Simulation summary

Compound	Space group	System	Theory	Remark	Maximum zone-center phonon frequency (no LO-TO splitting) [cm⁻¹]
Ac1 Br1 Mg1 Sn1	R-3m, No. 166	-	HSE06+D3(BJ)	without LO-TO splitting	257
H1 Li1 Se1	Cc, No. 9	uniaxial strain ε = +0.8% along [001]	GGA-PBEsol	without LO-TO splitting	2224
Ir1 Sr1 Zn2	R3m, No. 160	-	PET-OMat-S (machine-learned potential)	without LO-TO splitting	215
As2 W1	C2/m, No. 12	+0.5% isotropic strain within the (001) plane	CHGNet 0.3.0 (machine-learned potential)	without LO-TO splitting	192
Hg1 Mg4 Se2 Te3	Imm2, No. 44	-	HSEsol	without LO-TO splitting	301
Mg2 Nb2 Ti1	I4/mmm, No. 139	at the lattice parameters of Mg2Hf2Ti	HSE	without LO-TO splitting	263
Be1 S4 Te1 Zn4	R3m, No. 160	uniaxial strain ε = -1.2% along [11-20]	GGA-PBEsol	without LO-TO splitting	587
Cu1 Mg2 Ni1	Fm-3m, No. 225	-	DFT-LDA	without LO-TO splitting	315
K2Mg2Si2O7	P-31m	-	SevenNet-0+D3(BJ) (machine-learned potential)	without LO-TO splitting	904
Ca2 O1 Sc2 Si2	I4/mmm, No. 139	-	SevenNet-l3i5 (machine-learned potential)	without LO-TO splitting	297
Be3 Hg2 S6 Zn1	P3m1, No. 156	-2.4% isotropic strain within the (0001) plane	r²SCAN	without LO-TO splitting	655
Al1 Cu1 Y2	Fm-3m, No. 225	-	HSE	without LO-TO splitting	248